Computed values

LDA on r2SCAN+rVV10 geometries predicts that a wurtzite Al0.67Sc0.33N(0001) capacitor with short-circuited W(110) electrodes (8 cation planes thick, ordered alloy with zigzag chains of the rarer cation, bcc W strained to fit the film, abrupt single-domain model, with 1/3 N removed for each outermost cation at its top interface, polarized away from the top interface) (remark: not checked against measurements) has a top-interface CBO shift from the stoichiometric-interface value of -0.03 eV.
TASK on r2SCAN+rVV10 geometries predicts that a shorted capacitor of polar (Pca21) Hf0.5Zr0.5O2 (001) between Mo(110) electrodes (8 cation planes thick, ordered alloy, bcc Mo strained to fit the film, abrupt single-domain model, polarization counted from cubic fluorite, with 1/2 O removed and 1/2 F added for each outermost cation at its top interface, polarized toward the top interface) (remark: not checked against measurements) has a top-interface CBO shift from the stoichiometric-interface value of 0.18 eV.
TASK on r2SCAN+rVV10 geometries gives a shorted capacitor of polar (Pca21) Hf0.5Zr0.5O2 (111) between Ir(111) electrodes (6 cation planes thick, ordered alloy, fcc Ir strained to fit the film, abrupt single-domain model, polarization counted from cubic fluorite, with 1/2 O removed and 1/2 N added for each outermost cation at its top interface, polarized away from the top interface) (remark: not checked against measurements) a top-interface CBO shift from the stoichiometric-interface value of -0.18 eV.
RPBE on r2SCAN+rVV10 geometries gives a shorted capacitor of polar (Pca21) Hf0.5Zr0.5O2 (001) between Ti-ended TiN(111) electrodes (8 cation planes thick, ordered alloy, rock-salt TiN strained to fit the film, abrupt single-domain model, polarization counted from cubic fluorite, with 1/2 N added for each outermost cation at its top interface, polarized toward the top interface) (remark: not checked against measurements; a band edge is near the Fermi level in r2SCAN+rVV10, so carriers may spill into the film; electrons in the film probably pin an interface's barrier; the reference film became distorted at an interface) a top-interface CBO shift from the stoichiometric-interface value of -0.10 eV.